DFT results

Crystal & Symmetry & System & Method & Remark & Result \\
\hline
high-temperature hexagonal BaAl$_{2}$O$_{4}$ & - & phosphorus incorporated on the oxygen sublattice (5-fold site), 1 out of 24 & EV93 & - & net magnetic moment of the simulation cell (spin only) 1.007 μB; maximum atom-resolved spin moment 0.324 μB \\
Sn$_{2}$Ge$_{4}$SeTe$_{5}$ & #6 & neutral vacancy on the tellurium sublattice (site 3 of 5), 24-atom simulation cell, with respect to the elemental phases & PBEsol & doubtful & ΔE$_{f}$ 1.27 eV \\
CaIn5O8 & F-43m & Pb substituting for In (4-fold site), 1 in 20 & TM & doubtful: it includes the strain energy of another functional's geometry & substitution energy E$_{sub}$ 0.11 eV \\
RuPtNi$_{2}$Si$_{8}$ & #2 & neutral vacancy on the nickel sublattice, 36-atom simulation cell & PBEsol & - & D(E) averaged from about 0.4 eV below to about 0.4 eV above E$_{F}$ 0.297 states/eV per atom \\
NiAgSe3 & - & (010) film, about 12 Å thick (on the ordered crystal's own axes) & LDA & - & work function 5.23 eV \\
melilite-type Ca$_{2}$CoSi$_{2}$O$_{7}$ & - & sodium incorporated on the calcium sublattice, 1 out of 8 & Hartree-Fock & - & computed HOMO-LUMO energy gap ΔE$_{HL}$ 12.11 eV \\
AgCu$_{2}$AsSe$_{3}$S & #8 & - & PBEsol & - & mixing energy relative to AgCu$_{2}$AsS$_{4}$ and AgCu$_{2}$AsSe$_{4}$ in the I$\bar{4}$2m structure 1.616 meV per atom \\
Sn3PtS8 & P2/m & sheet, 1 layer & rev-vdW-DF2 & - & heat of formation -0.45 eV per atom \\
Nb$_{6}$PtGa(100) slab & #139 & 11.9 Å thick & r2SCAN & - & computed energy band gap 0.00 eV \\
SrRuFeO$_{6}$ & #149 & - & HSE06 & - & computed energy band gap 1.70 eV \\
Li$_{2}$TeCl$_{6}$ & #162 & two-dimensional structure, 3 layers thick & HISS+SOC & - & computed E$_{g}$ (direct) 3.640 eV; hole effective mass (harmonic mean over directions) 8.925 m₀ \\
MgLaZnIn$_{2}$ & #119 & - & PBEsol & - & volume per atom 24.0 Å^3/atom \\
Pd2Au2Cu & C2/m & (110) surface, 10.6 Å film & PBEsol & - & work function 4.99 eV \\
Sn$_{2}$Ge$_{2}$Se$_{3}$Te & #6 & bismuth incorporated on the selenium sublattice (site 4 of 6), 1 out of 12 & AK13 & - & computed largest spacing between adjacent energy levels near the Fermi level 0.901 eV; computed HOMO-LUMO energy gap ΔE$_{HL}$ 0.000 eV \\
Sr$_{2}$La$_{4}$Sn$_{3}$O$_{2}$(101) slab & #139 & 9.7 Å thick & PBEsol & - & work function 2.56 eV \\
Pd5Sn & R32 & - & HSE06 & - & D(E) averaged from about 0.4 eV below to about 0.4 eV above E$_{F}$ 0.436 states/eV per atom \\
TiV$_{2}$N(100) slab & #129 & 9.0 Å thick & r2SCAN-L & - & D(E) averaged from about 0.2 eV below to about 0.2 eV above E$_{F}$ 0.917 states/eV per atom \\
Sc2AsSb & P4/mmm & (110) surface, 11.2 Å film & HSE06 & doubtful & E$_{vac}$ − E$_{CBM}$ 4.22 eV \\
HgZn$_{4}$S$_{2}$Te$_{3}$(010) slab & #8 & 8.3 Å thick & PET-OMat-S (machine-learned potential) & - & surface energy σ 0.16 J/m2 \\
Cr6Rh5Pt & Immm & - & LDA & doubtful: the run may have ended in a false, metastable or unconverged electronic or spin state & maximum atom-resolved spin moment 0.000 μB \\
Li2Cu2TiS4 & I-42m & - & r2SCAN+rVV10 & - & conduction-band effective mass 1.78 m₀ \\
CaPd$_{4}$Ga$_{2}$Al & #166 & neutral vacancy on the gallium sublattice, 32-atom simulation cell, with respect to the elemental phases & r2SCAN-L & doubtful: it includes the strain energy of another functional's geometry & ΔE$_{f}$ 1.79 eV \\
Bi & #194 & neutral interstitial bismuth, 32-atom simulation cell & r2SCAN & - & largest displacement magnitude among host-lattice atoms 0.456 angstrom \\
Ti$_{2}$Co$_{2}$Ni$_{2}$GaAl & #115 & neutral vacancy on the cobalt sublattice, 32-atom simulation cell & PBEsol & - & D(E) averaged from about 0.4 eV below to about 0.4 eV above E$_{F}$ 0.836 states/eV per atom; spin polarisation near the Fermi level -2.35 %; net magnetic moment of the simulation cell (spin only) 1.914 μB; maximum atom-resolved spin moment 0.340 μB \\
Co2HfSi2 & I4/mmm & - & r2SCAN & - & D(E) averaged from about 0.4 eV below to about 0.4 eV above E$_{F}$ 0.474 states/eV per atom \\
Ba$_{3}$Mg$_{4}$La & #123 & zirconium incorporated on the lanthanum sublattice, 1 out of 4 & PBEsol & - & D(E) averaged from about 0.4 eV below to about 0.4 eV above E$_{F}$ 0.971 states/eV per atom \\
Sc$_{6}$O$_{5}$ & #12 & neutral vacancy on the oxygen sublattice (site 3 of 3), O-rich environment, 33 atoms per supercell & MACE-MPA-0 (machine-learned potential) & - & ΔE$_{f}$ 6.08 eV \\
Mo$_{2}$C & - & (11$\bar{2}$0) surface slab, ~10 Å thick, outermost Mo replaced by Ti & HSE06 & doubtful & work function 3.04 eV \\
FeB-type HfSi(001) slab & #62 & 5.2 Å thick & rev-vdW-DF2 & doubtful: it includes the strain energy of another functional's geometry & surface energy σ 2.57 J/m2 \\
La2AgCu3As4 & P-4m2 & neutral La vacancy, 30-atom cell & HSE06 & - & D(E) averaged from about 0.4 eV below to about 0.4 eV above E$_{F}$ 0.207 states/eV per atom \\
RuO2 & Pa-3 & Ni substituting for Ru, 1 in 16 & AM05 & - & D(E) averaged from about 0.4 eV below to about 0.4 eV above E$_{F}$ 0.538 states/eV per atom \\
Co2Ag3Cu3 & R-3m & Ni substituting for Cu (next to 6 Co and 6 Cu), 16.7% Ni & PBEsol & - & lattice parameter along the a axis 2.661 angstrom; unit-cell parameter c 51.68 angstrom; average nearest-neighbor distance at the 12-coordinate dopant site 2.548 angstrom; lattice volume change on a per-atom basis -0.578 % \\